Calculated properties

At the hybrid DFT (HSE06) level, C₃₀H₂₄CoN₄O₁₄ (P1̄) shows a calculated E_g of 2.56 eV.

At the hybrid DFT (HSE06) level, BaSbO(BO₃) (Pnma) shows a calculated E_g of 4.83 eV.

At the GW (G0W0 from r2SCAN) level, Ba₄B₂ON₄ (Cmce) shows a calculated E_g of 4.47 eV.

At the hybrid DFT (HSE06) level, K₂PdBr₂Cl₄ (I4/mmm) shows a calculated E_g of 1.57 eV.

According to r2SCAN+rVV10, C₁₅H₁₄InNOS (P1̄) has a calculated E_g of 2.30 eV.

According to hybrid DFT (HSE06), C4H8CuN2O4 (P21/c) has a calculated E_g of 4.04 eV.

At the hybrid DFT (HSE06) level, Cs₂SiB₄O₉ (C2) shows a calculated E_g of 6.44 eV.

According to hybrid DFT (HSE06), Cs6CdF8 (R-3) has a calculated E_g of 6.87 eV.

According to hybrid DFT (HSE06), Sr4Fe3O10 (P-1) has a calculated E_g of 0.86 eV.

According to hybrid DFT (HSE06), C₄H₁₆N₁₀O₆S (P1̄) has a calculated E_g of 5.19 eV.

According to hybrid DFT (HSE06), KHSO5·H2O (C2/c) has a calculated E_g of 7.14 eV.

At the hybrid DFT (HSE06) level, CeOs₄B₄ (P4₂/n) shows a calculated E_g of 0.00 eV.